First-principles data

| Crystal | Symmetry | Case | measured | Method | Theoretical band gap [eV] |
|---|---|---|---|---|---|
| Ba4Ge3O10 | I4/mmm | - | - | HSE06 | 2.11 |
| Co4Lu2GdLaSi4 | Imm2 | - | - | PBEsol+SOC | 0.00 |
| V2MgO6 | C2/m | - | - | HSE12s+SOC | 4.67 |
| Au2MgF8 | C2/m | - | - | LDA | 1.46 |
| Ga2InP3 | C222 | - | - | AM05 | 1.14 |
| CsMg4PAs2 | P4/mmm | +2% biaxial strain in the (100) plane, other dimensions held | - | HSE06 | 2.00 |
| Pd3CaSr2Si6 | C2/m | constrained to the Sr2CaNi3Si6 lattice | - | AM05 | 0.00 |
| rutile GeO2 | - | +1.6% strain along [001], no Poisson relaxation | unstrained GeO2 (rutile, P42/mnm): band gap = 4.68 eV | evGW@r2SCAN | 4.47 |
| VW2Nb2Ta | Cmmm | - | - | PBEsol | 0.00 |
| InTaO4 | C2/m | - | - | r2SCAN+D3(BJ) | 4.39 |
| RhY | P21/m | - | - | HSE12+SOC | 0.00 |
| Li2GeSSe2 | Cmc21 | - | - | PBE0-1/3 | 4.12 |